Calculated properties

| Crystal | Symmetry | System | Method | Remark | Result |
|---|---|---|---|---|---|
| Hf4InSn | P4/mcc | (101) surface, 8.6 Å film | SevenNet-0 (machine-learned potential) | - | specific surface energy 1.25 J m-2 |
| PtVSe3Te | Pm | two-dimensional (2D) nanosheet, 1L nanosheet | r²SCAN+D3(BJ)+SOC | - | maximum site-projected spin moment 1.352 μB; magnitude of the largest atomic orbital magnetic moment 0.008 μB |
| Hf3BaN4 | P63/mmc | substitutional carbon on the nitrogen site (C_N) (3-fold site), substituted fraction x = 1/24 | DFT (PBEsol) | - | density of states N(E) averaged over approximately EF ± 0.4 eV 0.246 states/eV per atom |
| Nb3SnS6 | P6322 | - | r²SCAN+SOC | - | density of states N(E) averaged over approximately EF ± 0.4 eV 0.327 states/eV per atom |
| Ga3InSe4Te2 | Cm | neutral fluorine in an interstitial position (F_i), pure-element reservoirs, 30-atom supercell | DFT-LDA | doubtful: it includes the strain energy of another functional's geometry | defect formation energy -2.44 eV |
| AlGaAsSb(11-20) surface | R3m | film thickness 8.4 Å | HSE06 hybrid DFT | doubtful: it includes the strain energy of another functional's geometry | specific surface energy 0.57 J m-2 |
| Zr3S2Se3Te | Cm | - | DFT-LDA | - | density of states N(E) averaged over approximately EF ± 0.2 eV 0.122 states/eV per atom |
| Bi4Ga3AlS8 | P-1 | - | MACE-MPA-0 (machine-learned potential) | - | isotropic aggregate VS 1.966 km/s; θD from the mean sound velocity 231.5 K |
| Nb2Ti5(001) surface | C2/c | film thickness 10.7 Å | DFT (PBEsol) | doubtful: the cells may differ in a second way, such as a distortion that only some of them made, so their differences needn't come from the stated change | density of states N(E) averaged over approximately EF ± 0.2 eV 1.518 states/eV per atom |
| CuTiZr(100) surface | P4/nmm | film thickness 4.6 Å | r2SCAN meta-GGA | - | mean distance to the closest neighbouring atom 2.669 Å; extent of the slab's atomic coordinates along the surface normal 2.850 Å; closest atom–atom distance 2.569 Å |
| CaCsN3O6 | R3 | neutral cesium self-interstitial (Cs_i), pure-element reservoirs, 44-atom supercell | r2SCAN meta-GGA | - | defect formation energy 1.73 eV |
| Cu2NiCo4(11-20) surface | R3m | film thickness 4.9 Å | DFT (PBEsol) | - | specific surface energy 2.58 J m-2 |
| TaMoSe2Te2 | P3m1 | - | r²SCAN+rVV10 | doubtful | maximum site-projected spin moment 0.530 μB |
| CuBa2P2O8 | - | (001)-cut slab, ~13 Å thick, outermost O replaced by S | r2SCAN meta-GGA | - | magnetic moment per atom 0.08 μB per atom |
| WMg3O6 | R-3 | - | r²SCAN+D3(BJ)-ATM | - | calculated widest band gap in the vicinity of the Fermi level 3.775 eV; calculated highest occupied to lowest unoccupied eigenvalue gap 3.775 eV |
| Zn2HgSSe2(100) surface | I-4m2 | film thickness 8.0 Å | HSE06 hybrid DFT | - | calculated bandgap 1.92 eV |